Relaxed structures from a DFT study of interstitial O near the interface of amorphous Al2O3 on β-Ga2O3(-201)

They can include metastable forms and reference structures, such as a clean host or a free molecule. Learned potentials proposed many of the starting structures, and made any amorphous part.

A periodic cell (Al48Ga60O163, charge +1, net moment 1 μB), relaxed in r2SCAN:
271
Lattice="10.5862 0 0 0.3246 10.5813 0 0 0 25.3893" pbc="T T T"
Al 0.471 9.921 0.046
Ga 5.966 8.681 0.136
Ga 3.684 6.655 0.223
Ga 9.883 2.247 0.378
Ga 7.837 0.143 0.459
Ga 1.687 4.225 0.455
O 3.382 4.85 0.79
O 5.455 6.938 0.775
O 7.616 9.059 1.02
O 0.99 2.66 1.087
O 0.406 5.511 1.069
O 4.758 9.947 1.109
O 9.599 0.465 1.189
O 3.881 1.91 1.24
O 6.204 4.015 1.158
O 8.393 6.133 1.16
O 6.653 1.432 1.262
O 2.609 7.693 1.27
O 10.498 8.485 1.302
O 1.854 10.422 1.31
O 8.806 3.39 1.398
Ga 6.462 5.881 2.021
Ga 4.344 3.762 2.082
Ga 2.086 1.595 2.24
Ga 1.048 7.18 2.245
Ga 8.699 8.014 2.19
Ga 3.216 9.267 2.175
Ga 5.069 0.789 2.431
Ga 7.271 2.898 2.491
Ga 9.384 4.946 2.484
Ga 10.855 10.105 2.641
O 2.767 3.215 3.146
O 4.94 5.308 3.111
O 7.126 7.355 3.146
O 3.322 0.381 3.298
O 5.51 2.52 3.331
O 9.904 6.712 3.253
O 7.67 4.635 3.354
O 2.085 6.023 3.412
O 4.299 8.178 3.405
O 1.503 8.824 3.402
O 9.265 9.44 3.443
O 0.639 1.073 3.484
O 6.471 10.244 3.491
O 8.34 1.755 3.582
O 10.532 3.919 3.552
Ga 3.793 6.49 3.956
Ga 5.996 8.527 4.013
Ga 10.018 2.259 4.147
Ga 1.667 4.355 4.066
Ga 7.803 0.095 4.152
Ga 9.771 6.878 5.13
Ga 3.211 0.515 5.159
Ga 5.395 2.641 5.194
Ga 7.576 4.764 5.209
Ga 1.401 8.947 5.249
O 4.918 0.948 5.703
O 7.096 3.072 5.736
O 9.285 5.198 5.711
O 0.871 7.268 5.726
O 3.089 9.422 5.738
O 2.077 1.716 5.944
O 4.238 3.841 5.917
O 1.509 4.484 5.924
O 6.422 5.963 5.923
O 3.682 6.6 5.855
O 8.622 8.056 5.928
O 5.879 8.705 5.888
O 7.704 0.255 5.986
O 9.887 2.386 5.988
O 10.807 10.166 5.957
Ga 4.872 5.377 6.926
Ga 1.919 6.227 6.948
Ga 7.071 7.486 6.944
Ga 4.119 8.345 6.934
Ga 0.521 1.131 6.97
Ga 8.127 2.022 7.006
Ga 2.699 3.248 6.958
Ga 10.309 4.139 6.978
Ga 9.251 9.586 6.971
Ga 6.276 10.476 6.967
O 2.548 7.774 7.943
O 9.34 0.77 7.988
O 6.569 1.437 7.99
O 0.942 2.894 7.976
O 8.752 3.567 7.999
O 3.132 5.014 7.965
O 0.37 5.655 7.99
O 5.301 7.116 7.958
O 7.482 9.222 7.975
O 4.737 9.884 7.966
O 1.564 0.059 8.19
O 3.747 2.185 8.182
O 5.915 4.314 8.186
O 8.105 6.418 8.189
O 10.292 8.52 8.192
Ga 3.26 0.502 8.738
Ga 5.427 2.64 8.768
Ga 7.597 4.757 8.784
Ga 9.797 6.848 8.767
Ga 1.401 8.958 8.75
Ga 9.226 0.9 9.844
Ga 0.821 3.029 9.832
Ga 3.022 5.133 9.83
Ga 5.209 7.24 9.822
Ga 7.381 9.355 9.838
O 0.338 1.345 10.39
O 2.522 3.456 10.385
O 4.708 5.575 10.418
O 6.895 7.676 10.405
O 9.071 9.799 10.401
O 3.144 0.629 10.595
O 8.068 2.105 10.602
O 5.325 2.765 10.628
O 10.246 4.223 10.602
O 7.503 4.89 10.648
O 1.866 6.325 10.615
O 9.697 6.989 10.631
O 4.047 8.431 10.591
O 1.282 9.085 10.608
O 6.219 10.568 10.578
Ga 1.38 0.268 11.602
Ga 6.514 1.52 11.613
Ga 3.561 2.394 11.625
Ga 8.698 3.642 11.627
Ga 0.299 5.75 11.628
Ga 2.495 7.856 11.61
Ga 10.114 8.729 11.646
Ga 4.68 9.977 11.591
Ga 5.739 4.519 11.682
Ga 7.925 6.63 11.683
O 2.021 1.789 12.63
O 4.172 3.931 12.648
O 2.905 9.594 12.622
O 10.737 10.275 12.627
O 4.745 1.15 12.662
O 6.969 3.294 12.695
O 9.166 5.422 12.72
O 6.366 6.056 12.699
O 0.746 7.5 12.716
O 8.56 8.17 12.656
O 7.546 0.447 12.819
O 9.745 2.558 12.813
O 1.334 4.666 12.821
O 5.732 8.916 12.817
O 3.505 6.832 12.914
Ga 9.238 0.888 13.352
Ga 0.853 2.989 13.364
Ga 3.011 5.132 13.412
Ga 5.199 7.276 13.431
Ga 7.412 9.357 13.426
Al 2.838 9.707 14.379
Al 4.645 1.199 14.457
Al 6.928 3.387 14.492
Al 9.194 5.487 14.525
Al 0.668 7.567 14.507
O 6.261 1.782 14.889
O 4.477 10.129 14.886
O 8.605 3.881 14.965
O 1.337 0.208 15.128
O 0.247 5.927 15.075
O 2.254 8.186 15.088
O 9.083 0.933 15.215
O 0.751 2.902 15.205
O 5.703 4.519 15.183
O 2.92 5.026 15.229
O 3.522 2.281 15.339
O 8.062 6.652 15.289
O 5.404 7.391 15.29
O 10.097 8.669 15.261
O 7.351 9.528 15.287
Al 6.457 6.05 15.86
Al 1.862 1.708 16.011
Al 10.634 10.269 16.042
Al 7.192 0.824 16.091
Al 4.08 3.872 16.054
Al 5.635 9.079 16.143
Al 9.616 2.726 16.166
Al 8.572 8.173 16.332
Al 1.374 5.072 16.378
O 7.847 2.481 16.877
Al 2.46 8.227 16.87
O 5.553 0.222 16.962
O 0.108 1.301 17.098
O 10.47 4.137 17.166
O 4.021 9.009 17.235
O 1.634 6.699 17.304
O 9.284 9.668 17.301
O 2.61 4.081 17.379
O 6.903 5.329 17.397
O 6.844 8.158 17.353
O 1.171 9.335 17.428
O 8.021 0.124 17.523
O 2.588 1.003 17.552
O 5.068 3.572 17.638
O 9.425 7.074 17.648
Al 4.077 0.127 17.887
Al 6.929 3.501 18.024
Al 1.073 0.34 18.241
Al 8.228 5.959 18.347
Al 0.453 7.33 18.581
Al 3.756 4.125 18.683
Al 10.198 4.089 18.894
O 8.447 4.272 18.968
Al 6.626 8.28 19.112
Al 7.586 0.636 19.16
O 6.541 2.033 19.181
O 10.732 5.737 19.55
O 4.357 0.443 19.649
O 4.117 5.555 19.653
O 7.544 6.851 19.712
O 2.03 7.866 19.66
O 4.905 8.331 19.706
O 1.039 0.094 19.929
O 0.416 2.86 19.877
O 10.23 8.607 19.911
O 7.44 9.646 19.873
O 9.049 0.677 20.048
O 3.438 2.949 19.98
Al 3.581 7.174 20.106
Al 5.12 2.122 20.298
Al 1.9 3.07 20.822
Al 4.426 9.712 20.79
Al 1.246 9.089 20.935
Al 10.508 1.27 20.95
O 5.762 3.737 20.997
Al 8.964 9.66 21.021
Al 4.988 5.309 21.349
Al 0.321 5.799 21.303
Al 7.979 6.498 21.394
O 1.65 4.651 21.685
O 9.233 5.243 21.831
O 4.06 6.872 21.792
O 2.91 9.433 21.762
O 1.561 1.789 21.938
O 8.662 8.043 21.937
O 5.365 1.483 21.97
O 6.388 6.26 22.042
O 0.843 7.36 21.966
O 10.58 10.207 21.962
O 5.521 9.324 22.104
O 9.495 2.206 22.268
O 8.108 10.578 22.399
Al 6.109 0.088 22.785
Al 5.593 3.15 22.785
O 4.28 4.433 22.801
Al 5.467 7.643 22.832
Al 8.886 3.74 22.914
Al 2.632 4.748 23.194
Al 9.249 0.665 23.29
O 7.189 3.701 23.498
Al 3.11 9.404 23.569
Al 1.731 1.704 23.68
Al 0.959 7.374 23.727
Al 8.62 8.279 23.723
O 6.91 7.953 23.983
O 3.054 0.525 24.097
O 2.048 3.387 24.151
O 2.16 6.137 24.188
O 9.857 7.028 24.235
O 4.257 8.141 24.186
O 1.521 8.95 24.243
O 0.237 1.017 24.369
O 5.277 2.399 24.411
O 9.761 4.15 24.404
O 9.416 9.717 24.423
O 6.17 10.481 24.523
O 8.265 1.661 24.692
Al 4.478 0.963 25.167
Al 6.821 2.872 25.165
Al 9.588 5.647 25.307

A periodic cell (Al48Ga60O163, charge +1, net moment 1 μB), relaxed in r2SCAN:
271
Lattice="10.5862 0 0 0.3246 10.5813 0 0 0 25.3893" pbc="T T T"
Al 0.459 9.921 0.03
Ga 5.975 8.664 0.131
Ga 3.686 6.645 0.227
Ga 9.884 2.243 0.342
Ga 7.832 0.132 0.414
Ga 1.694 4.224 0.442
O 3.385 4.843 0.817
O 5.454 6.929 0.791
O 7.615 9.06 1.029
O 0.989 2.659 1.08
O 0.402 5.502 1.069
O 4.772 9.943 1.101
O 9.595 0.459 1.174
O 3.888 1.901 1.237
O 6.212 4.01 1.156
O 8.392 6.122 1.159
O 6.661 1.423 1.258
O 2.614 7.685 1.28
O 10.491 8.484 1.305
O 1.853 10.421 1.31
O 8.814 3.38 1.393
Ga 6.467 5.871 2.022
Ga 4.349 3.751 2.082
Ga 2.085 1.593 2.225
Ga 1.044 7.18 2.24
Ga 8.699 8.015 2.184
Ga 3.217 9.268 2.164
Ga 5.075 0.785 2.419
Ga 7.277 2.889 2.477
Ga 9.389 4.939 2.473
Ga 10.848 10.107 2.626
O 4.946 5.298 3.128
O 2.77 3.202 3.159
O 7.13 7.351 3.156
O 3.322 0.378 3.292
O 5.513 2.518 3.328
O 9.901 6.71 3.253
O 7.673 4.631 3.351
O 2.078 6.026 3.421
O 4.293 8.183 3.412
O 1.496 8.826 3.401
O 0.637 1.069 3.487
O 9.267 9.439 3.454
O 6.463 10.249 3.504
O 8.334 1.761 3.593
O 10.528 3.923 3.563
Ga 3.791 6.49 3.946
Ga 5.994 8.528 4.006
Ga 7.802 0.096 4.147
Ga 10.017 2.259 4.143
Ga 1.666 4.352 4.061
Ga 3.194 0.531 5.145
Ga 9.757 6.89 5.121
Ga 5.382 2.655 5.183
Ga 7.564 4.776 5.197
Ga 1.383 8.962 5.238
O 4.894 0.968 5.712
O 7.076 3.092 5.747
O 9.267 5.217 5.723
O 0.85 7.289 5.738
O 3.066 9.445 5.747
O 4.228 3.851 5.928
O 1.496 4.497 5.926
O 6.413 5.972 5.932
O 3.669 6.614 5.855
O 8.611 8.064 5.938
O 5.865 8.717 5.889
O 7.69 0.268 5.988
O 2.065 1.727 5.956
O 9.873 2.4 5.991
O 10.795 10.175 5.974
Ga 4.857 5.392 6.923
Ga 1.905 6.242 6.94
Ga 7.057 7.498 6.941
Ga 4.104 8.36 6.92
Ga 0.504 1.147 6.97
Ga 8.109 2.038 7.001
Ga 2.683 3.266 6.958
Ga 10.293 4.154 6.974
Ga 9.234 9.598 6.971
Ga 6.259 10.492 6.958
O 2.535 7.788 7.948
O 9.319 0.789 7.994
O 6.552 1.455 7.998
O 0.923 2.915 7.984
O 8.737 3.582 8.012
O 3.114 5.037 7.972
O 0.356 5.668 7.999
O 5.283 7.136 7.956
O 7.461 9.239 7.977
O 4.72 9.899 7.971
O 1.538 0.084 8.209
O 3.724 2.213 8.199
O 5.892 4.342 8.207
O 8.082 6.441 8.213
O 10.264 8.538 8.215
Ga 3.241 0.523 8.726
Ga 1.383 8.974 8.739
Ga 5.409 2.662 8.768
Ga 7.579 4.775 8.789
Ga 9.781 6.858 8.774
Ga 9.197 0.932 9.841
Ga 0.792 3.069 9.835
Ga 2.985 5.178 9.83
Ga 5.175 7.277 9.808
Ga 7.347 9.385 9.83
O 0.301 1.39 10.409
O 2.489 3.502 10.402
O 4.668 5.623 10.437
O 6.854 7.714 10.426
O 9.03 9.836 10.416
O 5.866 0.036 10.564
O 3.116 0.673 10.594
O 8.048 2.14 10.622
O 5.3 2.81 10.637
O 10.216 4.26 10.62
O 1.818 6.36 10.625
O 9.658 7.004 10.648
O 4.01 8.464 10.59
O 1.248 9.116 10.604
O 7.468 4.921 10.667
Ga 1.354 0.306 11.599
Ga 6.486 1.556 11.609
Ga 3.535 2.446 11.637
Ga 8.675 3.679 11.641
Ga 2.44 7.903 11.601
Ga 10.082 8.755 11.636
Ga 4.636 10.036 11.556
Ga 5.705 4.556 11.685
Ga 0.263 5.784 11.657
Ga 7.896 6.649 11.69
O 1.998 1.828 12.632
O 2.873 9.635 12.629
O 10.715 10.3 12.616
O 4.738 1.216 12.68
O 6.939 3.326 12.725
O 4.143 3.984 12.668
O 6.32 6.101 12.725
O 0.679 7.546 12.748
O 8.531 8.188 12.66
O 7.521 0.492 12.826
O 1.295 4.705 12.844
O 9.109 5.421 12.773
O 5.686 9.003 12.766
O 9.712 2.618 12.851
O 3.428 6.883 12.9
Ga 9.231 0.923 13.319
Ga 5.122 7.369 13.309
Ga 0.835 3.021 13.381
Ga 2.966 5.183 13.418
Ga 7.373 9.389 13.363
Al 2.779 9.755 14.392
Al 4.662 1.252 14.473
Al 6.908 3.368 14.506
Al 9.147 5.483 14.588
Al 0.572 7.645 14.55
O 4.431 10.2 14.898
O 6.296 1.766 14.992
O 1.299 0.273 15.125
O 8.535 3.869 15.129
O 0.191 5.983 15.097
O 2.163 8.255 15.125
O 9.1 0.986 15.167
O 0.759 2.944 15.22
O 5.709 4.532 15.216
O 2.898 5.095 15.237
O 5.312 7.507 15.164
O 7.266 9.503 15.219
O 3.537 2.342 15.345
O 8.011 6.663 15.315
O 10.012 8.779 15.338
Al 6.336 6.165 15.655
Al 1.875 1.732 16.005
Al 7.322 0.632 16.065
Al 4.053 3.936 16.064
Al 5.499 9.125 16.083
Al 10.563 10.369 16.118
Al 9.659 2.718 16.213
Al 1.361 5.173 16.41
Al 8.518 8.376 16.373
Al 2.329 8.314 16.934
O 5.614 0.129 17.033
O 0.108 1.384 17.112
O 7.944 2.107 17.084
O 10.476 4.184 17.177
O 3.942 9.046 17.218
O 8.731 10.144 17.198
O 1.49 6.789 17.321
O 2.687 4.19 17.406
O 6.361 6.123 17.41
O 6.766 8.239 17.382
O 1.048 9.477 17.424
O 2.603 1.043 17.542
O 5.143 3.557 17.624
O 9.294 7.237 17.65
Al 4.068 0.114 17.929
Al 6.801 3.029 18.071
Al 7.962 6.227 18.193
Al 1.066 0.437 18.299
O 7.845 4.455 18.403
Al 3.835 4.114 18.719
Al 0.327 7.398 18.694
Al 7.853 0.468 18.797
Al 10.382 4.075 18.909
O 6.546 1.725 19.201
Al 6.566 8.321 19.208
O 8.698 3.707 19.349
O 10.727 5.722 19.544
O 2.088 7.859 19.629
O 4.317 0.395 19.682
O 4.175 5.529 19.682
O 7.491 6.87 19.742
O 4.869 8.33 19.723
O 7.563 9.631 19.729
O 0.593 2.81 19.819
O 9.197 0.66 19.856
O 10.289 8.551 19.922
O 1.197 0.115 19.958
O 3.52 2.903 19.966
Al 3.588 7.134 20.141
Al 5.165 1.994 20.331
Al 2.002 3.032 20.846
Al 4.366 9.687 20.834
Al 10.571 1.24 20.906
Al 1.224 9.056 20.865
Al 9.07 9.59 20.893
O 5.817 3.652 20.966
Al 5.049 5.253 21.343
Al 0.341 5.797 21.305
Al 8.009 6.498 21.405
O 1.685 4.633 21.664
O 9.256 5.237 21.837
O 4.094 6.818 21.817
O 2.894 9.381 21.804
O 8.649 8.035 21.95
O 10.606 10.216 21.919
O 5.351 1.422 22.01
O 1.617 1.782 21.964
O 0.906 7.304 22.003
O 6.422 6.21 22.06
O 5.555 9.274 22.07
O 9.534 2.197 22.217
O 8.147 10.57 22.299
Al 6.165 0.026 22.752
Al 5.617 3.094 22.776
O 4.296 4.363 22.757
Al 5.485 7.606 22.837
Al 8.904 3.716 22.882
Al 9.265 0.64 23.216
Al 2.662 4.74 23.178
O 7.205 3.676 23.478
Al 3.097 9.382 23.593
Al 1.752 1.695 23.696
Al 0.978 7.345 23.742
Al 8.629 8.259 23.706
O 6.917 7.928 23.997
O 3.064 0.503 24.119
O 2.069 3.387 24.152
O 2.196 6.111 24.214
O 9.868 7.014 24.246
O 4.271 8.133 24.195
O 1.516 8.926 24.274
O 0.243 1.006 24.355
O 5.289 2.394 24.42
O 9.763 4.124 24.397
O 9.408 9.713 24.397
O 6.212 10.467 24.504
O 8.271 1.655 24.668
Al 4.504 0.948 25.155
Al 6.838 2.868 25.153
Al 9.584 5.626 25.298

A periodic cell (Al48Ga60O163, charge +1, net moment 1 μB), relaxed in r2SCAN:
271
Lattice="10.5862 0 0 0.3246 10.5813 0 0 0 25.3893" pbc="T T T"
Al 0.457 9.927 0.021
Ga 5.962 8.675 0.133
Ga 3.677 6.651 0.221
Ga 9.883 2.249 0.344
Ga 7.824 0.139 0.416
Ga 1.685 4.24 0.409
O 3.373 4.85 0.806
O 5.446 6.935 0.79
O 7.603 9.069 1.031
O 0.992 2.672 1.066
O 0.394 5.511 1.064
O 4.76 9.954 1.101
O 9.592 0.465 1.165
O 3.878 1.91 1.236
O 6.202 4.016 1.16
O 8.384 6.131 1.162
O 6.656 1.433 1.258
O 2.606 7.689 1.277
O 10.486 8.488 1.302
O 1.847 10.425 1.303
O 8.81 3.382 1.396
Ga 6.458 5.878 2.022
Ga 4.336 3.76 2.08
Ga 2.078 1.603 2.22
Ga 1.038 7.18 2.237
Ga 8.691 8.019 2.183
Ga 3.209 9.273 2.164
Ga 5.068 0.791 2.418
Ga 7.272 2.894 2.48
Ga 9.385 4.941 2.472
Ga 10.844 10.109 2.621
O 4.937 5.304 3.126
O 2.766 3.206 3.161
O 7.123 7.355 3.156
O 3.316 0.382 3.293
O 5.507 2.521 3.33
O 9.898 6.712 3.254
O 7.67 4.633 3.354
O 2.072 6.03 3.424
O 4.288 8.186 3.413
O 1.492 8.83 3.4
O 9.262 9.444 3.45
O 0.63 1.075 3.477
O 6.457 10.253 3.505
O 8.33 1.762 3.595
O 10.523 3.925 3.565
Ga 3.785 6.494 3.95
Ga 5.989 8.532 4.008
Ga 7.797 0.098 4.149
Ga 10.013 2.26 4.146
Ga 1.662 4.355 4.063
Ga 3.198 0.524 5.147
Ga 9.761 6.883 5.124
Ga 5.384 2.649 5.186
Ga 7.568 4.769 5.201
Ga 1.388 8.956 5.239
O 4.898 0.962 5.716
O 7.08 3.084 5.75
O 9.271 5.21 5.728
O 0.854 7.283 5.742
O 3.071 9.437 5.751
O 4.231 3.844 5.934
O 1.498 4.49 5.931
O 6.418 5.965 5.938
O 3.672 6.609 5.861
O 8.618 8.057 5.946
O 5.87 8.713 5.894
O 7.695 0.261 5.992
O 2.068 1.718 5.961
O 9.877 2.389 5.995
O 10.802 10.167 5.979
Ga 4.861 5.385 6.928
Ga 1.908 6.236 6.947
Ga 7.062 7.492 6.946
Ga 4.107 8.354 6.931
Ga 0.512 1.136 6.977
Ga 8.115 2.028 7.006
Ga 2.687 3.256 6.962
Ga 10.298 4.146 6.979
Ga 9.242 9.59 6.976
Ga 6.263 10.485 6.963
O 9.326 0.774 8.003
O 6.556 1.445 8.002
O 0.926 2.903 7.99
O 8.742 3.572 8.012
O 3.116 5.027 7.976
O 0.359 5.662 8.008
O 5.29 7.129 7.965
O 2.539 7.779 7.959
O 7.471 9.234 7.985
O 4.728 9.892 7.978
O 1.547 0.073 8.221
O 3.727 2.202 8.207
O 5.897 4.331 8.207
O 8.087 6.434 8.218
O 10.272 8.533 8.229
Ga 3.251 0.512 8.744
Ga 5.414 2.652 8.771
Ga 7.586 4.764 8.786
Ga 9.784 6.853 8.781
Ga 1.392 8.965 8.759
Ga 0.798 3.049 9.841
Ga 2.994 5.158 9.835
Ga 5.186 7.264 9.822
Ga 7.361 9.374 9.839
Ga 9.214 0.901 9.853
O 0.317 1.365 10.418
O 2.493 3.484 10.411
O 4.68 5.604 10.431
O 6.87 7.702 10.43
O 9.045 9.808 10.445
O 5.88 0.008 10.594
O 3.137 0.653 10.612
O 8.055 2.107 10.62
O 5.308 2.789 10.64
O 10.217 4.246 10.616
O 4.025 8.455 10.599
O 1.264 9.098 10.628
O 7.487 4.898 10.661
O 1.84 6.341 10.656
O 9.665 6.994 10.663
Ga 1.372 0.285 11.614
Ga 6.495 1.538 11.626
Ga 3.551 2.42 11.642
Ga 8.679 3.646 11.629
Ga 2.47 7.891 11.626
Ga 4.659 10.004 11.594
Ga 5.714 4.535 11.684
Ga 0.265 5.768 11.652
Ga 7.901 6.634 11.687
Ga 10.095 8.735 11.675
O 2.019 1.803 12.645
O 4.762 1.202 12.704
O 6.95 3.299 12.713
O 4.135 3.977 12.653
O 6.347 6.071 12.694
O 8.542 8.145 12.723
O 2.901 9.625 12.651
O 10.734 10.281 12.65
O 7.537 0.463 12.838
O 9.737 2.584 12.823
O 1.267 4.682 12.844
O 9.114 5.411 12.788
O 0.691 7.53 12.775
O 5.7 8.952 12.815
O 3.472 6.875 12.914
Ga 9.236 0.909 13.335
Ga 0.85 2.986 13.383
Ga 2.946 5.181 13.368
Ga 5.18 7.295 13.387
Ga 7.383 9.373 13.401
Al 2.838 9.758 14.414
Al 4.706 1.261 14.505
Al 6.921 3.371 14.504
Al 9.212 5.361 14.576
Al 0.565 7.65 14.579
O 4.485 10.201 14.935
O 6.352 1.756 14.998
O 8.598 3.776 15.051
O 10.759 5.99 15.135
O 2.179 8.257 15.124
O 1.372 0.28 15.174
O 9.143 0.974 15.192
O 0.777 2.918 15.224
O 5.707 4.5 15.162
O 2.81 5.114 15.183
O 5.352 7.453 15.228
O 7.309 9.49 15.262
O 3.604 2.386 15.361
O 10.01 8.794 15.381
O 8.008 6.479 15.564
Al 1.963 1.79 16.048
Al 4.041 4.089 16
Al 7.332 0.692 16.13
Al 6.023 6.058 16.098
Al 5.589 9.094 16.133
Al 10.654 10.375 16.078
Al 9.684 2.67 16.191
Al 1.38 5.132 16.428
Al 8.49 8.495 16.539
O 7.676 5.661 16.796
Al 2.436 8.254 16.905
O 5.672 0.154 17.064
O 0.149 1.338 17.134
O 8.037 2.194 17.109
O 10.481 4.172 17.168
O 4.718 5.511 17.202
O 4.003 9.034 17.233
O 2.675 4.002 17.349
O 1.587 6.748 17.345
O 6.729 8.099 17.331
O 8.699 10.197 17.27
O 2.646 0.999 17.548
O 1.095 9.374 17.477
O 9.44 7.424 17.677
Al 4.124 0.113 17.926
O 5.433 3.57 17.888
Al 1.123 0.391 18.288
Al 7.132 3.124 18.312
Al 8.607 6.06 18.412
Al 3.919 4.269 18.618
Al 0.442 7.653 18.618
O 8.399 4.275 18.845
Al 7.801 0.382 18.865
Al 10.194 4.041 18.881
Al 6.594 8.19 19.114
O 6.648 1.74 19.287
O 10.443 5.783 19.461
O 7.524 6.73 19.642
O 2.081 7.894 19.649
O 4.354 0.417 19.673
O 4.905 8.3 19.742
O 7.552 9.515 19.736
O 0.453 2.862 19.828
O 4.092 5.552 19.794
O 9.139 0.659 19.91
O 3.516 2.976 19.878
O 10.31 8.616 19.948
O 1.168 0.161 19.96
Al 3.571 7.172 20.206
Al 5.152 2.063 20.299
Al 1.976 3.079 20.74
Al 4.417 9.699 20.817
Al 10.535 1.266 20.913
Al 1.224 9.11 20.903
Al 9.057 9.573 20.921
O 5.825 3.69 20.982
Al 0.267 5.836 21.235
Al 5.003 5.268 21.369
Al 7.964 6.475 21.371
O 1.636 4.686 21.573
O 9.209 5.211 21.799
O 2.912 9.408 21.78
O 1.597 1.852 21.91
O 4.054 6.853 21.887
O 8.634 8.001 21.928
O 10.608 10.238 21.944
O 5.346 1.451 21.987
O 6.383 6.247 22.031
O 0.872 7.312 21.981
O 5.546 9.299 22.096
O 9.494 2.204 22.224
O 8.136 10.542 22.315
O 4.248 4.359 22.75
Al 6.15 0.061 22.755
Al 5.593 3.109 22.778
Al 8.878 3.724 22.899
Al 5.47 7.633 22.85
Al 2.604 4.769 23.115
Al 9.25 0.648 23.228
O 7.18 3.695 23.492
Al 1.733 1.724 23.647
Al 3.096 9.402 23.581
Al 0.96 7.353 23.721
Al 8.612 8.264 23.689
O 6.906 7.932 23.999
O 3.046 0.531 24.094
O 2.019 3.42 24.107
O 2.17 6.119 24.196
O 9.852 7.022 24.233
O 4.265 8.164 24.217
O 1.51 8.936 24.249
O 0.237 1.023 24.34
O 5.271 2.403 24.419
O 9.744 4.143 24.397
O 9.402 9.713 24.396
O 6.199 10.486 24.506
O 8.26 1.661 24.665
Al 4.481 0.958 25.151
Al 6.819 2.872 25.158
Al 9.574 5.644 25.298
